Calculated properties

crystal	space group	case	theory	E_surf [J/m²]
Ca₂SiO₄(001)	C2/c	8.9 Å thin film	rigid-ion Morse (force field)	1.0